Simulation summary

HSE06+BSE gives Ca3Sc3Sn2TaO14 (P321) (pressure: 3 GPa) a binding energy of the lowest Q = 0 exciton of 0.615 eV, an optical gap (lowest bright exciton) of 4.143 eV and a refractive index at λ = 589 nm from the Bethe–Salpeter equation of 2.026.